DFT results

gallium mononitride, defect pair of phosphorus replacing nitrogen and the nitrogen self-interstitial (P_N–N_i), charge +1, C1 symmetry, atom: the defect's P, with 2 N and 4 Ga as neighbours
functional: DFT-r2SCAN
maximum eigenvalue of the atom's 3×3 on-site Hessian block (all other atoms frozen): 35.7 eV/Å²
on-site force constant along the intermediate principal axis (all other atoms fixed): 23.1 eV/Å²
on-site force constant along the softest direction (all other atoms fixed): 18.3 eV/Å²

AlCl2(ads) → AlCl(ads) + Cl(ads) on RuAl(110) with mixed Al/Ru termination
functional: rev-vdW-DF2
Al-Cl bond length in the transition state (breaking bond): 2.61 angstrom
magnitude of the imaginary vibrational wavenumber at the saddle point, slab kept rigid: 66 cm⁻¹
net QTAIM charge on the adsorbate in the transition state: 0.32 e
ZPE correction to Ea,fwd: -0.01 eV

the aqueous cleavage of the Si-O bond of SiF3-OSiH3 (a cluster model of SiO2) by acid hydrolysis with H3O⁺, 2 further explicit waters, etchant at 1 mol/L, associative path
functional: LC-ωPBE-D3(BJ)/SMD//B3LYP-D4
remark: this method missed its lab check; the vibrations don't confirm a saddle; probably too high, as the hydronium must stay beside the bond
G_rel of the 1st TS (forming Si–O bond, 25 °C, zero at separated reactants): 65.8 kJ mol⁻¹

ScAl (Pm-3m, cubic), free-standing (100) nanofilm (thickness 1.18 nm), 7 atomic layers, Al-terminated on both sides, T = 300 K, transport along [010]
functional: PBEsol on rescaled r2SCAN geometries
remark: not checked against measurements
ballistic conductance per unit width at E − EF = -0.2 eV: 6.59 G₀/nm
ballistic conductance per unit width at E − EF = -0.1 eV: 5.86 G₀/nm
ballistic conductance per unit width at E − EF = +0.1 eV: 5.43 G₀/nm
ballistic conductance per unit width at E − EF = +0.2 eV: 5.12 G₀/nm

inward transport of carbon atoms at the (0001)-oriented titanium surface, 1.9 C atoms/nm², from the lowest-energy site within 2.15 Å below the surface to the lowest-energy site at a depth of 2.15–4.3 Å
functional: BEEF-vdW on rescaled rev-vdW-DF2 geometries
remark: the same calculation in rev-vdW-DF2 missed its lab check; magnetic, but relaxed without spin; a whole plane shifted sideways, so it may depend on the slab's size
overall activation barrier Ea (not ZPE-corrected): 1.31 eV

amorphous phase of InGaZnO4 (3 K/ps quench), In atom (with a share of the trapped electrons; neighbours O at 2.22, 2.27, 2.34 and 2.39 Å; H at 2.12 Å; nearest metal In at 2.84 Å; 1.73 Å from the defect) at an O vacancy holding one H (charge -1; as H on metal; the missing O was bonded to 2 In and 2 Zn; nearest metals In at 1.7 Å, Zn at 1.9 Å, In at 2.1 Å, Zn at 2.4 Å and Ga at 3.4 Å)
functional: DFT-r2SCAN
remark: such values missed their lab check, which had only other elements; a learned potential made the glass; it may ionize in a larger cell; metals trap two of the electrons, and in HSE06 such forms are almost never as stable as charge +1; the sign means little, as η is near 1
¹¹⁵In quadrupolar coupling constant C_Q: -194 MHz
electric-field-gradient (EFG) asymmetry η: 0.92

rutile SnO2 (P42/mnm), Ag on Sn's site, charge -1, spin 1, about D2h symmetry, nucleus: Sn with 6 O at 2.02 to 2.08 Å, 3.72 Å from the atom with the most spin, mean of 4 alike
functional: DD-PBE0 on HSE06 geometries
remark: the isotropic part lacks core polarization
isotropic component of the tin-119 hyperfine tensor: -5.16 MHz
A_dip(¹¹⁹Sn) (A∥ = A_iso + 2A_dip): -2.79 MHz

the reactant complex of the gas-phase oxidative addition Mo(CO)5 + HBr → MoHBr(CO)5, singlet
functional: ωB97X-D3(BJ)
d(Br–H) for the bond broken by the reaction: 1.43 angstrom
Mayer bond order (MBO) of the Br–H bond cleaved during the reaction: 0.95
distance between the Mo and Br atoms that become bonded in the reaction: 2.72 angstrom
MBO of the Mo–Br bond that forms in the reaction: 0.39
distance between the Mo and H atoms that become bonded in the reaction: 3.36 angstrom
MBO of the Mo–H bond that forms in the reaction: 0.00

ZnTe (F-43m), substitutional K on the Zn site
functional: DD-RSH-CAM
remark: this method missed its lab check
q_max (stable charge states): 1 e
lowest stable defect charge state: -1 e

clean W(110), O atom (in CO; bonded to C, and to 2 W of the surface) of reacted COS (split into CO (on W) and S (on W)), coverage 0.88 × 10¹⁴ cm⁻²
functional: PBEsol ΔSCF on r2SCAN+rVV10 geometries
remark: not checked against measurements; other products may be lower
O 1s binding energy shift relative to O bonded to C in gas-phase COS (work function of the adsorbate-free surface added): -3.61 eV

individual Al atom on the (0001) surface of Os
functional: RPBE
remark: the same calculation in r2SCAN+rVV10 missed its lab check on barriers
lowest hopping diffusion barrier: 0.233 eV

Si(100) slab with S surface coverage of 13.5 atoms per square nanometre, built from the bare p(2×2) surface with buckled dimers, removal of one surface atom as Si(g), simulation cell with a 1.18 nm² cross-section parallel to the surface
functional: RPBE//r2SCAN+rVV10
remark: not checked against measurements; a rebuilt layer, which a real surface needn't reach; an upper bound
ΔE_rem (minimum over sites found, any ligands supplied by the surface): 6.77 eV

amorphous In-Zn oxide (In:Zn = 1:1), O atom (of a hydroxyl; neighbours In at 2.07 Å (which has 5 O), In at 2.30 Å (6 O), In at 2.47 Å (6 O); H at 1.010 Å; 1.01 Å from the defect) at interstitial H (charge +1; as a hydroxyl; nearest metals In at 2.6 Å, Zn at 2.6 Å, In at 2.6 Å, In at 2.7 Å and In at 3.2 Å), 1 eV broadening, energy scale calibrated to ZnO's measured peak
functional: r2SCAN with a full core hole
remark: such values missed their lab check; a learned potential made the glass
O K-edge absorption onset at a cross section of 0.25 Mb: 532.41 eV
O K-edge XAS centroid (528–548 eV): 539.64 eV
O K-edge XAS peak position (1st of 3 peaks): 535.5 eV
hν at the 2nd of 3 O K-edge absorption maxima: 539.8 eV
O K-edge XANES peak position (peak 3 of 3): 541.5 eV

germanium (Fd-3m, cubic), N substituting for Ge at the 30° Shockley partial, Burgers vector 1/6⟨112⟩, line along ⟨110⟩, glide plane (111), core structure: glide set, with its core atoms paired along the line, one defect per 16.1 Å of line
functional: DFT-r2SCAN
remark: this method missed its lab check in Si; the core shifts or is rebuilt, so it depends on the defects' spacing
segregation energy to the dislocation for charge state -1, sign chosen so that positive means attraction: 1.18 eV
segregation energy to the dislocation for charge state +1, sign chosen so that positive means attraction: 0.90 eV
segregation energy to the dislocation for charge state 0, sign chosen so that positive means attraction: 1.05 eV

TiTaN2 (I4_1/amd, tetragonal), cadmium diffusing by the vacancy mechanism, ordered alloy, substitutional on the N site, paired with a N vacancy
functional: optB86b-vdW on r2SCAN geometries
remark: the same calculation in r2SCAN missed its lab check; diffusion in real samples may be far faster
diffusion activation energy at the equilibrium vacancy concentration, N2 reference: 4.30 eV

ScCl2(thf)⁺ + Cl⁻ ion-pair channel in electron collisions with gas-phase ScCl3(thf), thf: tetrahydrofuran
functional: B2GP-PLYP-D3(BJ)//ωB97X-D3(BJ)
remark: not checked against measurements
0 K thermochemical limit for the reaction: 7.58 eV

indium monophosphide, defect pair of phosphorus on the indium site and selenium replacing phosphorus (PIn–SeP), charge +1, C3v symmetry, local vibrational mode: the 3rd highest of 5, mostly of atoms other than the defect's P, 2-fold degenerate, in a phonon gap
functional: RPBE at r2SCAN's lattice
remark: its lab check passed, but had no case like this
harmonic mode frequency ω (64-site supercell, Brillouin zone sampled at one point): 278 cm⁻¹

rutile titanium(IV) oxide (P4_2/mnm, tetragonal), iridium replacing titanium (IrTi), N↑ − N↓ equivalent to 0 μB at q = -1 and 1 μB at q = -2
functional: DFT-HSE06
remark: depends on the cell's size; the host also self-traps holes; from an extrapolated curve; such barriers missed their lab check, and real ones can be far lower
hole capture barrier from Marcus theory (initial charge state -2): 1.47 eV

amorphous Ga-Zn-O with Ga:Zn = 5:1, H atom (neighbours Zn at 1.73 Å (which has 3 O), Ga at 1.81 Å (3 O); nearest O at 2.55 and 2.77 Å) at an O vacancy holding one H (charge 0; as H on metal; the missing O was bonded to 2 Ga and 1 Zn; nearest metals Ga at 1.6 Å, Ga at 1.9 Å, Zn at 2.3 Å, Ga at 3.0 Å and Ga at 3.3 Å)
functional: LAK on r2SCAN geometries
remark: not checked against measurements; a learned potential made the glass; this form is never the stable one in HSE06
isotropic ¹H HFCC: 255 MHz
A_min(¹H) (hyperfine principal value of smallest magnitude): 249 MHz
second-strongest principal hyperfine coupling to the hydrogen-1 nucleus: 250 MHz
principal value of A(¹H) with the largest magnitude: 265 MHz

reaction MoCp2* → Mo(Cp)* + (Cp)* on Mo(321)
functional: harmonic transition-state theory on RPBE//rev-vdW-DF2
remark: an adsorbate's ring lies on the surface, and has nearly left its metal; the barrier may be too low, as DFT didn't follow the whole path
log10 of the forward rate coefficient in s⁻¹ at 200 °C: 10.2
log10 of the forward rate coefficient in s⁻¹ at 300 °C: 10.7
log10 of the forward rate coefficient in s⁻¹ at 400 °C: 11.0

ZrO2:Sn (Pca2₁, Sn on 6.25% of cation sites), (001)-oriented film, ε = +2% (biaxial), one Zr30Sn2O64 special quasirandom structure, monodomain, x1 along the long cell axis, x3 along P referenced to fluorite
functional: DFT-r2SCAN
remark: not checked against measurements
stiffness tensor element c11: 174 GPa
stiffness tensor element c22: 348 GPa
stiffness tensor element c33: 342 GPa
stiffness tensor element c23: 105 GPa
stiffness tensor element c13: 42 GPa
stiffness tensor element c12: 45 GPa

step AlH(CH3)2I* + Cu* -> Al(CH3)2I* + CuH* over Al/Cu-terminated η2-CuAl(001), axes b < c < a
functional: rev-vdW-DF2
remark: this method puts whole depositions too far uphill
reaction energy with each species adsorbed separately: -0.57 eV

the aqueous cleavage of the Si-O bond of Si(CH3)3-OSiH3 (a cluster model of a low-k organosilicate) by H3PO4 with H3O⁺, 3 further explicit waters, etchant at 1 mol/L, its parts already together, direct path with no adduct
functional: ωB97M-V/SMD//B3LYP-D4
remark: this method missed its lab check
E_elec(RC) rel. to isolated reactants: -35.1 kJ mol⁻¹
electronic energy of the transition state relative to the separated reactants (Si-O forms, Si-O breaks and 2 H transfers): 23.5 kJ/mol

H in an interstitial position in amorphous In-Ga-Sn-Zn oxide (In:Ga:Sn:Zn = 2:1:1:2)
functional: DFT-HSE06
remark: a learned potential made the glass; probably too shallow; leaves out levels buried in the valence band
σ_sites of the occupied KS H level, charge -1: 0.18 eV

reaction SiH4* → SiH3* + H* on Si-terminated IrSi(011) (axes b < a < c) precovered with 2.5 CH2CHCH2 per nm², 1.57 nm² of surface per periodic cell
functional: harmonic transition-state theory on RPBE//rev-vdW-DF2
log₁₀(k_−1/s⁻¹), reverse step, per site with θ = 1 for each reacting adsorbate, T = 300 °C: -4.2

a Si vacancy near the interface of ZrO2/SiO2 on Si(001), 1.7 Å into the Si from interface 1, the upper (001) face of Si against SiO2, at a site bonded to 4 Si
functional: DFT-HSE06
remark: one site in one model; one charge is only metastable; a nearby site is lower; a lower state of another sort isn't counted; the defect moves or rebonds away from this site; includes a wider rearrangement of the stack; this method missed its lab check
charge transition level above the Si VBM for +2 → +1, at the fixed geometry of the initial charge state: 0.19 eV
E_relax after vertical transition (+2 → +1): 0.21 eV
mass-weighted atomic displacement on charge capture or emission, ΔQ (+2/+1): 2.3 amu^½ Å

HfO2/SiO2 on Si(001), O atom (bonded to 4 Hf at 2.06 to 2.56 Å; 1.1 Å from the defect's centre; 1.9 Å into the amorphous HfO2 from the SiO2/HfO2 interface nearest the channel's upper face) at an O vacancy (charge +2; 1.6 Å into the amorphous HfO2 from the SiO2/HfO2 interface nearest the channel's upper face) in a stack
functional: HSE06 ΔSCF
remark: atoms' shifts narrowly missed their lab check; one small model of the interface; includes a wider rearrangement of the stack; atoms move off their sites; the defect has rebonded away from its first site; a final state kept from drawing electrons into an empty level
O 1s BE shift vs. the same atom without the defect: 0.77 eV

homogeneous gas reaction of NiCl2 with N2O yielding NiOCl2 and N2 by transfer of an oxygen atom
functional: ωB97X-D3(BJ)
activation entropy at 298 K and 1 bar (from separated reactants, quintet path): -92.0 J/(mol K)
zero-point contribution to the activation enthalpy (from separated reactants, quintet path): -12.0 kJ/mol

a free-standing (111) film of 10 cation layers cut from polar orthorhombic (Pca21) Hf0.5Zr0.5O2, polar axis c, Hf and Zr in alternate planes, bare
functional: one-shot HSE06 on r2SCAN+rVV10 orbitals and geometries
remark: not checked against measurements; includes the effect of the field from its faces' net charge
surface excess energy per unit area relative to the parent crystal, averaged over both sides: 1.427 J/m²
ΔE_tot w.r.t. the bulk P21/c phase: 268.3 meV per cation

hydroxyl-terminated α-Al2O3(0001) at a bridging OH coverage of 15.3 nm⁻², O atom (in C2CoO2; bonded to C; one of 2 alike) of the adsorbed product of the step O-H* + CoCp(CO)2 → O-Co(CO)2* + CpH, coverage 0.73 × 10¹⁴ cm⁻²
functional: r2SCAN ΔSCF on r2SCAN+rVV10 geometries
remark: its lab check passed, but had no case like this; the product may have lower forms; less sure, as electrons probably drifted into a level that the hole pulls down
O 1s core ionization energy (relative to the vacuum level of the surface with no adsorbate, calibrated using one experimental peak): 537.76 eV
XPS chemical shift of O 1s from the substrate component: 3.52 eV
screening component of the substrate-referenced oxygen 1s binding-energy shift: 0.15 eV

a Ga dangling bond (backed by three N) with added Cl near the interface of SiO2 on the polar faces of GaN, 0.6 Å into the GaN from interface 1, the Ga face, (0001), of GaN against SiO2
functional: HISS
remark: one site in one model; one charge is only metastable; a lower structure may be missing; the passivant doesn't stay bonded at the defect; the defect moves or rebonds away from this site; its depth differs with its charge; the same calculation in HSE06 missed its lab check
thermodynamic charge-state transition energy (-1/-2) from the valence band top of GaN: 4.89 eV

Al (Fm-3m), Fe on Al's site
functional: RPBE on r2SCAN geometries
remark: not checked against measurements
Fe defect formation energy (reference: elemental bulk Fe): -0.29 eV